Simulation summary

We ran PBEsol on YbSbO4 (space group I41/amd) and found that its average electron effective mass is 0.33 m_e. When cadmium selenide (space group R$\bar{3}$m, No. 166) is calculated with r2SCAN+D3(BJ), the average electron effective mass is 0.16 m_e. Experiment gives CdSe (wurtzite, P63mc) an electron mass of 0.13 m_e (300 K). When LiAgIn$_{2}$Se$_{4}$ (space group I$\bar{4}$, No. 82) (under biaxial strain of -1% in the (100) plane) is calculated with GLLB-SC, the average electron effective mass is 0.16 m_e. When B$_{2}$PAs (space group R3m, No. 160) ((10$\bar{1}$0) in-plane biaxial strain of +2.4%, no out-of-plane cell relaxation) is calculated with WC, the average electron effective mass is 0.30 m_e. When CdZn$_{4}$Se$_{3}$Te$_{2}$ (space group Cm, No. 8) is calculated with HISS, the average electron effective mass is 0.13 m_e. When NaBiHf2O6 (space group C2/m) (on the lattice of NaBiTi2O6) is calculated with r²SCAN, the average electron effective mass is 1.34 m_e. When HfTiMo$_{2}$O$_{10}$ (space group P$\bar{1}$, No. 2) is calculated with PBEsol, the average electron effective mass is 1.03 m_e. When HMnOI (space group Pmc2$_{1}$, No. 26) (under biaxial strain of -1% in the (010) plane) is calculated with PBEsol, the average electron effective mass is 0.36 m_e. We ran MS-PBEl on C$_{24}$H$_{16}$F$_{4}$I$_{2}$N$_{2}$ (space group P$\bar{1}$, No. 2) ([010] axis strained uniaxially by -1.2%) (remark: doubtful: the cells may differ in a second way, such as a distortion that only some of them made, so their differences needn't come from the stated change) and found that its average electron effective mass is 4.67 m_e. When scandium phosphate (space group P6$_{2}$22, No. 180) (fixed AlPO$_{4}$ cell) is calculated with r²SCAN, the average electron effective mass is 0.63 m_e. When carbonyl sulfide (space group R3m, No. 160) (under biaxial strain of +2% in the (10$\bar{1}$0) plane) is calculated with TASK (remark: doubtful), the average electron effective mass is 3.57 m_e. When BaSc$_{2}$Al$_{2}$O$_{7}$ (space group P6$_{3}$/m, No. 176) (pressure: 4.5 GPa) is calculated with r2SCAN+rVV10 (remark: doubtful), the average electron effective mass is 0.55 m_e. We ran r2SCAN+D3(BJ) on zirconium germanate (space group P4/nbm, No. 125) ((001) in-plane biaxial strain of +2%, no out-of-plane cell relaxation) (remark: doubtful) and found that its average electron effective mass is 1.79 m_e. We ran MVS on BaCaRuGaO$_{6}$ (space group F$\bar{4}$3m, No. 216) (remark: not the ground state) and found that its average electron effective mass is 1.18 m_e. We ran MGGAC on Ag$_{2}$MgGeS$_{2}$Se$_{2}$ (space group Fmm2, No. 42) and found that its average electron effective mass is 0.23 m_e. When Pb$_{2}$Hf$_{2}$ZrO$_{8}$ (space group C2/m, No. 12) is calculated with PBEsol (remark: doubtful), the average electron effective mass is 1.27 m_e.